Task: estimate the optB88-vdW//r2SCAN+rVV10 result for the reaction Ru(tmm)(CO)3 → Ru(tmm)(CO)2* + CO (Ru(tmm)(CO)3 = tricarbonyl(trimethylenemethane)ruthenium) at a full inhibitor layer of phenylphosphonic acid (bound by PhPO3H2 + OH* → PC6H6O3* + H2O; 3.4 per nm²) on amorphous SiO2 with 4.1 OH per nm² (1.45 nm² cell) (remark: not checked against measurements; from a constrained structure, not a true saddle; one patch of a glass that a learned potential made; the slab has a lower form).
Answer: saddle-point energy relative to the isolated reactants 5.64 eV, transition-state energy relative to the adsorbed state 6.38 eV and TS energy on the inhibited surface relative to that on the uninhibited surface, each at its best site 4.93 eV

Task: estimate the transition-state theory on r2SCAN+rVV10 result for the reaction [C3H4F3S]* + HfCl4 → Cl* + [C3H4F3S]HfCl3 at a full inhibitor layer of CF3C2H4SH (bound by CF3C2H4SH → C3H4SF3* + ½ H2; 6.1 per nm²), less one molecule per cell, on W (110), bare (A = 1.48 nm², P = 10 Pa) (remark: not checked against measurements; from a constrained structure, not a true saddle; the reference layer relaxed to a lower form; the top may be a constrained point on the way into the layer; with estimated vibrations).
Answer: log10 of the site-normalized net reaction rate in s⁻¹ at 150 °C, with competing channels neglected -17.3, log10 of the site-normalized net reaction rate in s⁻¹ at 250 °C, with competing channels neglected -14.2 and log10 of the site-normalized net reaction rate in s⁻¹ at 350 °C, with competing channels neglected -12.0

Task: estimate the transition-state theory on ωB97M-V//r2SCAN+rVV10 result for the reaction MoO2Cl2 → MoO2Cl* + Cl* at a full inhibitor layer of (dimethylamino)trimethylsilane (bound by SiMe3(NMe2) + F* → C2H6N* + SiC3H9F; 2.5 per nm²), less one molecule per cell, on fluorine-functionalized amorphous HfO$_2$ at a coverage of 6.7 F/nm² (A = 1.19 nm², P = 10 Pa) (remark: not checked against measurements; one patch of a glass that a learned potential made; the slab has a lower form; with estimated vibrations).
Answer: log10 of the first-order rate constant for reaction of the adsorbed species, in s⁻¹, at 400 °C 7.3

Q: What does transition-state theory on r2SCAN+rVV10 give for the reaction RuO4 → RuO3* + O* at a full inhibitor layer of iodoethane (bound by EtI → C2H5* + I*; 1.7 per nm²), less one molecule per cell, on bare TiN(100) surface (A = 1.78 nm², P = 10 Pa) (remark: not checked against measurements; from a constrained structure, not a true saddle; its electronic state is in doubt; no saddle was found; other bonds change too; with estimated vibrations)?
A: The log10 of the site-normalized net reaction rate in s⁻¹ at 150 °C, with competing channels neglected is 4.3, the log10 of the site-normalized net reaction rate in s⁻¹ at 250 °C, with competing channels neglected is 4.3 and the log10 of the site-normalized net reaction rate in s⁻¹ at 350 °C, with competing channels neglected is 4.2.

Task: estimate the transition-state theory on optB88-vdW//r2SCAN+rVV10 result for the reaction C8H20NSi* → CH2* + C7H18NSi* at a full inhibitor layer of (tert-butyl)(dimethylamino)dimethylsilane (bound by SiMe2(tBu)(NMe2) → SiC8H20N* + ½ H2; 1.9 per nm²) on Ru (0001), bare (surface cell area 1.57 nm²) (remark: r2SCAN+rVV10 missed its lab check on layers' densities and losses; faster ways of decomposing weren't searched; other bonds change too; the product can fall back, so it assumes a further step that takes 1 s; the products may lie far above their lowest places; with estimated vibrations).
Answer: log10 of the site-normalized net reaction rate in s⁻¹ at 150 °C, with competing channels neglected -4.1, log10 of the site-normalized net reaction rate in s⁻¹ at 250 °C, with competing channels neglected -3.4, log10 of the site-normalized net reaction rate in s⁻¹ at 350 °C, with competing channels neglected -2.9 and log10 of the site-normalized net reaction rate in s⁻¹ at 450 °C, with competing channels neglected -2.6